First-principles data

ordered Sc0.8In0.2N (I4/m), (001) surface plane, 4.5 Å thick layer by DFT (PBEsol) → ionization energy 3.94 eV